molybdenum thermal ALD on the Mo(110) surface by alternating MoI$_4$ and N$_2$H$_4$ pulses (doses: 10 Pa for 2 s then 100 Pa for 10 s, with 5 s purges) was studied in a mean-field microkinetic model on optB88-vdW//rev-vdW-DF2 (worse than guessing on published processes) (remark: this model missed its lab check; saturation is unsure, as dense layers rebuild the surface; no growth of Mo, with solid MoN favoured; that may be false, as this functional puts deposition too far uphill), where its net GPC (Mo, 200 °C) equals 0.0077 atoms/nm².
three-step thermal ALD of Mo$_3$Si with Mo(C$_6$H$_6$)$_2$, Si$_2$Cl$_6$ and H$_2$ pulses, in that order, on Si-terminated Mo$_3$Si(110) (doses: 10 Pa for 2 s then 100 Pa for 10 s then 100 Pa for 10 s, with 5 s purges) was studied in a mean-field microkinetic model on optB88-vdW//rev-vdW-DF2 (worse than guessing on published processes) (remark: this model missed its lab check; the model has no sink for the precursor's carbon, so any that stays limits growth; some by-products' volatility is assumed; no growth of Mo3Si, with solid C favoured; that may be false, as this functional puts deposition too far uphill; not yet steady; the lack of growth may be false, as a ligand can't leave in the model), where its net GPC (Mo, 100 °C) equals 0.00 atoms/nm² and its net GPC (Si, 100 °C) equals 0.060 atoms/nm².
Within a mean-field microkinetic model on optB88-vdW//rev-vdW-DF2 (worse than guessing on published processes), the MoSi$_2$ film grown by thermal ALD from sequential Mo(C$_6$H$_6$)$_2$ and SiH$_3$CH$_3$ exposures, in that order, on Si-terminated tetragonal-phase MoSi$_2$(112) (doses: 10 Pa for 2 s then 100 Pa for 10 s, with 5 s purges) (remark: this model missed its lab check; the model has no sink for the precursor's carbon, so any that stays limits growth; saturation is unsure, as dense layers rebuild the surface; no growth of MoSi2, with solid SiC favoured; that may be false, as this functional puts deposition too far uphill; the lack of growth may be false, as a ligand can't leave in the model) is found to have a net GPC (Mo, 100 °C) of 0.00 atoms/nm², a net GPC (Si, 100 °C) of 0.00 atoms/nm², a net GPC (Mo, 200 °C) of 0.00 atoms/nm² and a net GPC (Si, 200 °C) of 0.00 atoms/nm².